1. bare TiN(100), reaction ZnEt2 → ZnEt* + Et* (ZnEt2 = diethylzinc) at a full inhibitor layer of aniline (bound by aniline → C6H6N* + ½ H2; 4.5 per nm²), 1.78 nm² cell: r2SCAN+rVV10 (remark: not checked against measurements) saddle-point energy relative to the isolated reactants 1.24 eV, surface reaction barrier starting from the adsorbed state 1.75 eV, transition-state energy difference between the inhibited and uninhibited surfaces (inhibited − uninhibited, each at its best site) 1.17 eV, reaction energy from the separated reactants to the adsorbed products 1.16 eV
2. Si0.5Ge0.5(100)-(2×1), with one Cl on each dimer atom, reaction Cl* + PH2(tBu) → H* + PH(tBu)Cl (PH2(tBu) = (tert-butyl)phosphine), 1.22 nm² cell: HSE06-D3(BJ)//r2SCAN+rVV10 (remark: r2SCAN+rVV10 missed its lab check on barriers; a lower path may exist; one random arrangement of the alloy) saddle-point energy relative to the isolated reactants 1.85 eV
3. bare Cu(111), reaction SiH3(NSi2H6) → SiH2(NSi2H6)* + H* at a full inhibitor layer of aniline (bound by aniline → C6H6N* + ½ H2; 5.4 per nm²), less one molecule per cell,, 1.48 nm² cell: rev-vdW-DF2//r2SCAN+rVV10 (remark: not checked against measurements; an unconfirmed saddle; the top may be a constrained point on the way into the layer) saddle-point energy relative to the isolated reactants 0.46 eV, surface reaction barrier starting from the adsorbed state 0.79 eV, transition-state energy difference between the inhibited and uninhibited surfaces (inhibited − uninhibited, each at its best site) 0.99 eV
4. a-Si3N4 with 4.3 NH2/nm² and 4.3 NH/nm², reaction [C7H5O2]* + Hf(NMe2)4 → NMe2* + [C7H5O2]Hf(NMe2)3 (Hf(NMe2)4 = tetrakis(dimethylamido)hafnium) at a full inhibitor layer of benzoic acid (bound by PhCOOH + NH2* → C7H5O2* + NH3; 4.3 per nm²), less one molecule per cell,, simulation cell cross-section 1.16 nm²: ωB97M-V//r2SCAN+rVV10 (remark: not checked against measurements; from a constrained structure, not a true saddle; its edge-sharing tetrahedra may be unusually reactive; one patch of a glass that a learned potential made; the slab has a lower form) saddle-point energy relative to the isolated reactants 3.16 eV, surface reaction barrier starting from the adsorbed state 3.99 eV
5. methylated amorphous SiO2 as a model for SiOCH, with 2.8 Si–CH3 nm⁻² and 1.4 OH nm⁻², reaction O-H* + Mn(EtCp)2 → O-Mn(EtCp)* + EtCpH (Mn(EtCp)2 = bis(ethylcyclopentadienyl)manganese), simulation cell cross-section 1.45 nm²: rev-vdW-DF2//r2SCAN+rVV10 (remark: r2SCAN+rVV10 missed its lab check on barriers; one patch of a glass that a learned potential made; the gas's spin state is unsure; the slab may have a lower form) saddle-point energy relative to the isolated reactants -0.57 eV
6. disordered RuO2 adlayer on Ru(0001) with surface OH coverage of 3.8 per nm² (model of native RuOx on Ru), reaction AlMe3 → C3H8Al* + H* (by C-H scission; AlMe3 = trimethylaluminium), simulation cell cross-section 1.57 nm²: r2SCAN+rVV10 (remark: this method missed its lab check on barriers; a structure isn't fully relaxed; one patch of a glass that a learned potential made; other bonds change too; the reference surface relaxed to a lower form) saddle-point energy relative to the isolated reactants -1.07 eV, largest barrier from any local minimum along the path 1.70 eV
7. bare Pt(111) slab, reaction [C2H3O2]* + Ru(tmm)(CO)3 → [C2H3O2]Ru(tmm)(CO)2* + CO (Ru(tmm)(CO)3 = tricarbonyl(trimethylenemethane)ruthenium) at a full inhibitor layer of acetic acid (bound by AcOH → C2H3O2* + ½ H2; 7.2 per nm²), less one molecule per cell,, simulation cell cross-section 1.67 nm²: optB88-vdW//r2SCAN+rVV10 (remark: not checked against measurements; an unconfirmed saddle) saddle-point energy relative to the isolated reactants 1.37 eV
8. bare W(110) slab, reaction [C4H11O3P]* + Mo(cht)(CO)3 → [C4H11O3P]Mo(cht)(CO)2* + CO (Mo(cht)(CO)3 = tricarbonyl(cycloheptatriene)molybdenum) at a full inhibitor layer of butylphosphonic acid (bound by BuPO3H2 → PC4H10O3* + ½ H2; 5.4 per nm²), simulation cell cross-section 1.48 nm²: optB88-vdW//r2SCAN+rVV10 (remark: not checked against measurements; from a constrained structure, not a true saddle) saddle-point energy relative to the isolated reactants 5.60 eV, surface reaction barrier starting from the adsorbed state 6.41 eV